According to r²SCAN, MgAg3Au (Cmcm) has an interband ε2 (0.5 eV) of 136, an interband ε2 (0.75 eV) of 58, an interband ε2 (1 eV) of 26, an interband ε2 (1.25 eV) of 13, an interband ε2 (1.5 eV) of 7.4 and an interband ε2 (2 eV) of 3.1. At the r²SCAN level, Pd4PtCu (P2/m) shows a field gradient Vzz (Cu) of 0.97 ×10²¹ V/m², a field gradient's asymmetry (Cu) of 0.15, a quadrupole coupling size (Cu) of 5.18 MHz and a highest NQR line (Cu) of 2.60 MHz. At the r²SCAN+U+rVV10 shifted to the HSE06 gap level, Fe(CO3)(SO4) (P-1) shows a calculated onset above band gap of 0.01 eV, an onset of direct absorption at 10 per μm of 2.42 eV, a direct absorption at 589 nm of 0.00 per μm and an efficiency of an ideal solar cell 0.5 μm thick by direct absorption of 14.2 %. At the r²SCAN level, Cu3AlS4 (I-42m) shows a shear modulus of 24.1 GPa, a Young's modulus of 66.3 GPa, a Poisson ratio of 0.38, a density of 4.01 g/cm³, a hydrostatic bulk modulus of 88.6 GPa and a universal anisotropy index of 2.0. According to r²SCAN + SOC, FeMn₂Pd₅ (I4/mmm, #139) has a magnetic anisotropy constant of -0.91 MJ/m³, a magnetic anisotropy energy of -0.22 meV per magnetic atom and a spin magnetisation of 0.50 T. According to r²SCAN shifted to the HSE06 gap, F₆LiLuRb₂ (Fm-3m, #225) has a refractive index at long wavelengths of 1.47, an electronic permittivity of 2.15, a refractive index at 589 nm of 1.47, a Abbe number of 110, an onset of direct absorption at 1 per μm of 9.31 eV and a calculated onset above band gap of 0.10 eV. According to r²SCAN+rVV10, C4H16ClN8NpO6 (C2/c) has an electron density of states mass of 26 m_e, an effective density of conduction states at 300 K of 3.4e+21 per cm³, a distance to the next conduction band of its spin of 0.00 eV, a distance to the conduction bottom of the other spin of 0.18 eV, a hole density of states mass of 32 m_e and an effective density of valence states at 300 K of 4.6e+21 per cm³. According to r²SCAN, NiPt (P-1) has an elastic constant (C24) of -3.7 GPa, an elastic constant (C25) of 22.2 GPa, an elastic constant (C26) of 6.6 GPa, an elastic constant (C34) of -0.5 GPa, an elastic constant (C35) of -11.8 GPa and an elastic constant (C36) of 11.3 GPa. At the r²SCAN+rVV10 level, BaCuS₂ScTe (Cmcm, #63) shows an electrons per atom (filled shells, Ba 5p) of 6.0, a band centre from the valence band top (filled shells, Ba 5p) of -13.78 eV, an electrons per atom (filled shells, Cu 3d) of 9.7, a band centre from the valence band top (filled shells, Cu 3d) of -2.71 eV, an electrons per atom (filled shells, Sc 3d) of 1.7 and an electrons per atom (filled shells, Te 5s) of 1.8. At the r²SCAN+rVV10 shifted to the HSE06 gap level, CuSe2Br (P21/c) shows a calculated onset above band gap of 0.11 eV, an onset of direct absorption at 10 per μm of 2.04 eV, a direct absorption at 589 nm of 14 per μm and an efficiency of an ideal solar cell 0.5 μm thick by direct absorption of 26.0 %. According to r²SCAN+rVV10, S₂Se₂VW (P-6m2, #187) has an elastic constant (C11) of 195 GPa, an elastic constant (C12) of 55.4 GPa, an elastic constant (C13) of 9.6 GPa, an elastic constant (C33) of 47.5 GPa and an elastic constant (C44) of 12.2 GPa. At the HSE06 level, CdF₆Pt (P-31c, #163) shows a calculated least direct gap of 4.44 eV, a calculated band gap with spin-orbit coupling of 4.20 eV and a calculated least direct gap with spin-orbit coupling of 4.28 eV. According to r²SCAN, quadruple perovskite Cu₃Mn₄O₁₂Pr (Im-3, #204) has a mean spins with what they induce (Mn) of 2.49 μB. According to r²SCAN, La₅Pb₄ (Pnma, #62) has a magnetisation of 0.028 T and a spin polarisation at Fermi level of -43 %. At the r²SCAN level, CoCr4Te8 (P-3m1) shows a volume of 25.2 Å³/atom. At the r²SCAN level, F₆KLiTc (P-31c, #163) shows a formation energy of -2.83 eV/atom.